gaseous HfF4, 10 Pa in 100 Pa of N2 by ωB97M-V//PBE0-D3(BJ) (remark: not checked against measurements) -> log10 of the equilibrium monomer fraction at 100 °C, per formula unit -1.4, log10 of the equilibrium monomer fraction at 200 °C, per formula unit -0.1, log10 of the equilibrium monomer fraction at 300 °C, per formula unit 0.0, log10 of the equilibrium monomer fraction at 400 °C, per formula unit 0.0
gaseous AlI3, 10 Pa in 100 Pa of N2 by ωB97M-V//PBE0-D3(BJ) (remark: not checked against measurements) -> log10 of the equilibrium monomer fraction at 100 °C, per formula unit -0.8, log10 of the equilibrium monomer fraction at 200 °C, per formula unit 0.0, log10 of the equilibrium monomer fraction at 300 °C, per formula unit 0.0, log10 of the equilibrium monomer fraction at 400 °C, per formula unit 0.0
gaseous Al(C2H5)3, 10 Pa in 100 Pa of N2 by ωB97M(2)//PBE0-D3(BJ) (remark: not checked against measurements) -> log10 of the equilibrium monomer fraction at 100 °C, per formula unit 0.0, log10 of the equilibrium monomer fraction at 200 °C, per formula unit 0.0, log10 of the equilibrium monomer fraction at 300 °C, per formula unit 0.0, log10 of the equilibrium monomer fraction at 400 °C, per formula unit 0.0
gaseous AlH(CH3)2, 10 Pa in 100 Pa of N2 by ωB97M(2)//PBE0-D3(BJ) (remark: not checked against measurements) -> log10 of the equilibrium monomer fraction at 100 °C, per formula unit -3.2, log10 of the equilibrium monomer fraction at 200 °C, per formula unit -1.1, log10 of the equilibrium monomer fraction at 300 °C, per formula unit 0.0, log10 of the equilibrium monomer fraction at 400 °C, per formula unit 0.0
gaseous ScCp2Cl, 10 Pa in 100 Pa of N2 by PBE0-D3(BJ) (remark: not checked against measurements) -> log10 of the equilibrium monomer fraction at 100 °C, per formula unit -3.3, log10 of the equilibrium monomer fraction at 200 °C, per formula unit -0.9, log10 of the equilibrium monomer fraction at 300 °C, per formula unit 0.0, log10 of the equilibrium monomer fraction at 400 °C, per formula unit 0.0
gaseous WBr5, 10 Pa in 100 Pa of N2 by ωB97M(2)//PBE0-D3(BJ) (remark: not checked against measurements; spin-orbit coupling is treated only roughly; a ground state's spin is unsure) -> log10 of the equilibrium monomer fraction at 100 °C, per formula unit 0.0, log10 of the equilibrium monomer fraction at 200 °C, per formula unit 0.0, log10 of the equilibrium monomer fraction at 300 °C, per formula unit 0.0, log10 of the equilibrium monomer fraction at 400 °C, per formula unit 0.0
gaseous MoCl4, 10 Pa in 100 Pa of N2 by ωB97M(2)//PBE0-D3(BJ) (remark: not checked against measurements; a ground state's spin is unsure) -> log10 of the equilibrium monomer fraction at 100 °C, per formula unit 0.0, log10 of the equilibrium monomer fraction at 200 °C, per formula unit 0.0, log10 of the equilibrium monomer fraction at 300 °C, per formula unit 0.0, log10 of the equilibrium monomer fraction at 400 °C, per formula unit 0.0
gaseous TaCl5, 10 Pa in 100 Pa of N2 by PBE0-D3(BJ) (remark: not checked against measurements) -> log10 of the equilibrium monomer fraction at 100 °C, per formula unit 0.0, log10 of the equilibrium monomer fraction at 200 °C, per formula unit 0.0, log10 of the equilibrium monomer fraction at 300 °C, per formula unit 0.0, log10 of the equilibrium monomer fraction at 400 °C, per formula unit 0.0
gaseous Nb(CH3O)5, 10 Pa in 100 Pa of N2 by r2SCAN-D4//PBE0-D3(BJ) (remark: not checked against measurements) -> log10 of the equilibrium monomer fraction at 100 °C, per formula unit -1.3, log10 of the equilibrium monomer fraction at 200 °C, per formula unit 0.0, log10 of the equilibrium monomer fraction at 300 °C, per formula unit 0.0, log10 of the equilibrium monomer fraction at 400 °C, per formula unit 0.0
gaseous Cu(iPr-amd), 10 Pa in 100 Pa of N2, iPr-amd: N,N'-diisopropylacetamidinate by PBE0-D3(BJ) (remark: not checked against measurements) -> log10 of the equilibrium monomer fraction at 100 °C, per formula unit -20.6, log10 of the equilibrium monomer fraction at 200 °C, per formula unit -14.5, log10 of the equilibrium monomer fraction at 300 °C, per formula unit -10.6, log10 of the equilibrium monomer fraction at 400 °C, per formula unit -7.8
gaseous Ta(CH3O)5, 10 Pa in 100 Pa of N2 by r2SCAN-D4//PBE0-D3(BJ) (remark: not checked against measurements) -> log10 of the equilibrium monomer fraction at 100 °C, per formula unit -2.1, log10 of the equilibrium monomer fraction at 200 °C, per formula unit -0.2, log10 of the equilibrium monomer fraction at 300 °C, per formula unit 0.0, log10 of the equilibrium monomer fraction at 400 °C, per formula unit 0.0
gaseous AlCl3, 10 Pa in 100 Pa of N2 by ωB97M-V//PBE0-D3(BJ) (remark: not checked against measurements) -> log10 of the equilibrium monomer fraction at 100 °C, per formula unit -2.9, log10 of the equilibrium monomer fraction at 200 °C, per formula unit -0.9, log10 of the equilibrium monomer fraction at 300 °C, per formula unit 0.0, log10 of the equilibrium monomer fraction at 400 °C, per formula unit 0.0